Computed values

compound & system & functional & remark & result \\
\hline
amorphous InGaZnO4 (cooled at 270 K/ps) & In atom (bonded to 5 O; to 6 O without the defect; 2.98 Å from the defect) at interstitial H (charge +1; as a hydroxyl; nearest metals Zn at 2.3 Å, In at 2.6 Å, Ga at 2.6 Å, Zn at 2.7 Å and In at 3.0 Å) & r2SCAN & not checked against measurements; a learned potential made the glass; without the cell's charged background, about 0.2 eV higher per unit of positive charge; with the core hole its sign may differ & initial-state indium 1s core-electron binding energy minus its mean value in the film without defects 0.44 eV; In 1s BE shift (initial state only, same atom, defective minus pristine) 0.22 eV \\
[Al(C₅H₉NO₂)(OH)(H₂O)₄]²⁺(aq) & octahedral, singlet, ligand bound by 1 carboxyl O, protonated at amine N; ligand, in any protonation state: L-prolinate & B3LYP-D4/C-PCM with no outer waters & - & oxygen–hydrogen bond length for the most positive hydrogen 0.972 Å; zero-point vibrational energy 690.9 kJ/mol; coordination number of aluminum 6 \\
gaseous Mo(CO)4(SMe2) & name: tetracarbonyl(dimethyl sulfide)molybdenum & ωB97M-V//ωB97X-D3(BJ) & - & C 2p character of the added electron's orbital in the geometry-optimised anion 41 %; Mo 4d character of the added electron's orbital in the geometry-optimised anion 24 %; O 2p character of the added electron's orbital in the geometry-optimised anion 15 %; C 2s character of the added electron's orbital in the geometry-optimised anion 4 %; Mo 5s character of the added electron's orbital in the geometry-optimised anion 4 %; residual weight of the relaxed anion's extra-electron orbital after projecting out the occupied free-atom shells 9 % \\
clean Ir(111) surface & etch step CH3F(g) → CH3 (on 1 Ir) + F (on 1 Ir) (CH3F breaking its C-F bond), 1.02 nm² supercell & r²SCAN+rVV10 & - & change in zero-point energy on adsorption, before reaction 0.03 eV; ZPE correction to the reaction energy (separated reactants → product) -0.05 eV \\